Calculated properties

Zr5NO2, (110) film, about 10 Å thick (on the ordered crystal's own axes) by vdW-DF3-opt1 -> density of states within about 0.2 eV of the Fermi level 0.692 states/eV per atom
(110)-oriented tetragonal AlCoIrPt surface in P4mm, No. 99, 5.9 Å film by DFT-LDA -> density of states within about 0.2 eV of the Fermi level 1.159 states/eV per atom, spin polarisation near the Fermi level -52.50 %, largest spin moment on one atom 1.931 μB
(100)-oriented orthorhombic In₃Mg₂Y surface in Cmmm, No. 65, 4.5 Å film by DFT (PBEsol) (remark: doubtful) -> density of states within about 0.2 eV of the Fermi level 0.816 states/eV per atom
(101)-oriented tetragonal GaPt₃ surface in I4/mcm, No. 140, 6.7 Å film by r2SCAN meta-GGA -> density of states within about 0.2 eV of the Fermi level 0.795 states/eV per atom